DFT results

C on Si's site near the interface of nitrided SiO2 on 4H-SiC(11-20), 0.9 Å into the 4H-SiC from interface 1, at a site bonded to 1 C + 2 N + 1 O
functional: HISS
remark: one site in one model; the same calculation in HSE06 missed its lab check
U_eff = E(q+1) + E(q−1) − 2E(q) at q = +1: 0.79 eV
U_eff = E(q+1) + E(q−1) − 2E(q) at q = 0: 3.33 eV
U_eff = E(q+1) + E(q−1) − 2E(q) at q = -1: 0.85 eV